Computed values

Formula	Space group	System	Functional	Energy of formation [eV]
Y₂H₂ClI₃	No. 156	neutral Va_Y defect (site 1 of 2), vs. pure elements, 32 atoms/cell	r²SCAN+D3(BJ)-ATM	9.49